{"formula": "Mn2S2TeSe", "sg": "Pm", "case": "SL with (m, n) = (1, 1)", "xc": "LDA (VWN)", "average DOS within approximately ±0.4 eV of the Fermi level [states/eV per atom]": 0.578, "degree of spin polarisation around E_F [%]": -23.79, "largest local spin magnetic moment μ_spin [μB]": 2.591}
{"formula": "NiFeB2", "sg": "Pmc2_1", "xc": "PBEsol", "a-axis length [angstrom]": 3.039, "lattice parameter b [angstrom]": 3.902, "c-axis lattice parameter [angstrom]": 5.179, "calculated density [g/cm³]": 7.363, "mean NN distance [angstrom]": 1.950, "mean interatomic distance between nickel and its 7 nearest neighbouring atoms [angstrom]": 2.112}
{"formula": "SbGaSe2Te", "case": "sheet, two layers, parallel, Se over Te", "xc": "PBE+D3(BJ)", "remark": "doubtful", "WF [eV]": 4.2}
{"formula": "WMoO6", "sg": "R-3m", "case": "SL with (m, n) = (2, 2)", "xc": "PBE", "E_f [eV atom⁻¹]": -2.0}